DFT results

## bond cleavage in the gas-phase Sb(SH) anion yielding neutral Sb and the SH anion
ωB97M-V//ωB97X-D3(BJ) results
remark: not checked against measurements
energy of dissociation at 0 K: 1.58 eV

## NbAs (space group I41md), free-standing 0.44 nm diameter [100] nanowire, 3 atoms per repeat, as NbAs2
r²SCAN results
remark: magnetic here, unlike the bulk, perhaps spuriously
N(EF): 0.632 states/(eV atom)

## V3GeC (space group Cmcm), r2SCAN-relaxed structure, a < c < b
r²SCAN results
ballistic conductance per unit area across the (001) plane: 0.618 ×10¹⁵ S/m²
ballistic conductance per unit area across the (100) plane: 0.365 ×10¹⁵ S/m²
ballistic conductance per unit area across the (010) plane: 0.394 ×10¹⁵ S/m²
ballistic conductance per unit area across the (110) plane: 0.370 ×10¹⁵ S/m²
ballistic conductance per unit area across the (101) plane: 0.443 ×10¹⁵ S/m²
ballistic conductance per unit area across the (011) plane: 0.590 ×10¹⁵ S/m²

## reaction In(OH)2(g) + e⁻ → In(OH)(g) + OH⁺(g) + 2e⁻
ωB97M-V//ωB97X-D3(BJ) results
remark: not checked against measurements
Eth (thermochemical, 0 K): 14.69 eV

## TaMoN (space group P4/nmm), structure optimized with r2SCAN
PBEsol + Boltzmann transport with a constant mean free path results
remark: the same calculation in r2SCAN missed its lab check; the lattice has imaginary phonons at 295 K in one or more functionals; so anisotropic that a polycrystal's value can lie far from the mean
295 K ordinary Hall coeff. (low field, B along a, − for electrons, + for holes): -3.50 ×10⁻¹⁰ m³/C
ordinary Hall resistivity per unit field ρH/B at 295 K for weak B along c (negative for electron-like conduction): -1.42 ×10⁻¹⁰ m³/C
ordinary Hall effect (OHE) coefficient averaged over orientations at 295 K (weak field, negative for electrons): -2.81 ×10⁻¹⁰ m³/C

## LiPt7 (space group Fm-3m), r2SCAN structure
r²SCAN + SOC + Boltzmann transport with a constant relaxation time results
remark: the same calculation in r2SCAN missed its lab check on Hall coefficients for a constant mean free path; the mean Hall coefficient's sign depends on the scattering that is assumed
low-field Hall coefficient R0 at T = 295 K: 0.133 ×10⁻¹⁰ m³/C

## Nb2N (space group P-31m), Al diffusion by exchange with a vacancy, Nb-site species + V_Nb pair, chemical-potential range cut off by elemental precipitation or spontaneous vacancies, stability against other compounds not imposed
PBEsol on r²SCAN geometries results
remark: the same calculation in r2SCAN missed its lab check; diffusion in real samples may be far faster
Q with thermal equilibrium vacancies (Nb-rich limit): 6.18 eV
Q with thermal equilibrium vacancies (N-rich limit): 4.57 eV

## (La, Al) co-substituted perovskite SrTiO3 (1 La on Sr sites and 1 Al on Ti sites per 4 formula units), lowest-energy ordering identified, epitaxial (001) film strained biaxially by -2%, P2, axes apc ≤ bpc, single-domain state at T = 0 K, strain held fixed
GGA-PBEsol results
remark: the same calculation in r2SCAN+rVV10 missed its lab check; for one orientation of the dopants; omits the quantum motion that keeps real SrTiO3 non-polar
large-signal out-of-plane permittivity over ±1 MV/cm: 85.3
induced OOP polarization at 1 MV/cm (dielectrically stiffer sense): 7.33 μC/cm²
dielectric energy storage density under 1 MV/cm perpendicular to the film for the stiffer field sign: 3.47 J/cm³

## surface reaction CCHCHCHCC_ads → CCHCCHCC_ads + H_ads on single-crystal Ru(10-15)
optB88-vdW//rev-vdW-DF2 results
remark: the same calculation in rev-vdW-DF2 missed its lab check; the barrier may be far too high, as the path may not begin at the reactant's lowest pose
energy barrier for the surface reaction from the adsorbed initial state: 1.67 eV

## Ir (space group Fm-3m), free-standing 0.77 nm thick (100) film, 4 atomic planes, ordered array of 6.7 F adatoms per nm² on the upper surface, at 300 K, current flow in the [001] direction
RPBE on rescaled r²SCAN geometries results
remark: not checked against measurements
width-normalized ballistic conductance: 15.2 G₀/nm
area-specific ballistic conductance G_bal/A: 1.52 ×10¹⁵ S/m²
per-area ballistic conductance ratio (G/A)/(G/A)_bulk: 0.756
electrical conductivity normalized to the bulk value for the same constant relaxation time: 0.420
ballistic conductance normalised by that of the bare film for the same transport direction: 0.691

## the gas-phase dissociative ionization e⁻ + n-C4F9 → C2F5 + C2F4⁺ + 2 e⁻, parent molecule: nonafluorobutyl radical
PBE0-D3(BJ)//ωB97X-D3(BJ) results
remark: not checked against measurements
Eth (thermochemical, 0 K): 11.17 eV

## gas-phase dissociative ionization e⁻ + SbH2(SiMe3) → SbH2 + SiMe3⁺ + 2 e⁻
B2GP-PLYP-D3(BJ)//ωB97X-D3(BJ) results
remark: not checked against measurements
Eth (thermochemical, 0 K): 8.78 eV